First-principles data

RhTe2 (C2/m); r2SCAN+rVV10; density of states within about 0.4 eV of the Fermi level: 0.481 states/eV per atom